At the r²SCAN level, the (111) Au3CuY3CaSi4 surface in Cmcm, orthorhombic shows a specific surface energy of 1.06 J/m².
According to r²SCAN, In2SiF6 in Fm-3m, cubic has a self-trapping energy of the hole polaron of 1.99 eV and a depth of the hole polaron level of 4.22 eV.
According to r²SCAN, the (001) LaOI surface in I4/mmm, tetragonal has a specific surface energy of 0.01 J/m².
According to r²SCAN, Mg2Sr2As2Se in R-3m, rhombohedral has a mass density of 4.02 g/cm³, a decomposition energy ΔEd (compound minus competing phases) of 1 meV per atom and a cohesive energy of 3.69 eV per atom.